Calculated properties

one-shot HSE06 on r2SCAN+rVV10 orbitals and geometries run on free-standing (110)-cut membrane of rutile-structured SnO2 (P42/mnm) comprising 6 cationic layers, 2×1 cell, bare, doped with 2 Ga for Sn and 1 O vacancy per 43 Å² cell, dopants in the outermost cation layer (remark: not checked against measurements) finished: solution energy (taking up β-Ga2O3 and giving off rutile SnO2) = 0.237 eV per Ga